Computed values

[HSE06 on r²SCAN geometries] low-density a-InGaZnO4 (ρ = 5.24 g/cm³), In atom (bonded to 5 O; 2.31 Å from the defect) at an O vacancy holding one H (charge -1; as H on metal; the missing O was bonded to 1 In, 1 Ga and 1 Zn; nearest metals Ga at 1.8 Å, Zn at 2.1 Å, In at 2.3 Å, Zn at 2.9 Å and Zn at 3.2 Å) (remark: such values missed their lab check, which had only other elements; a learned potential made the glass; it may ionize in a larger cell; metals trap two of the electrons, and in HSE06 such forms are almost never as stable as charge +1): QCC C_Q for In-115 = 109 MHz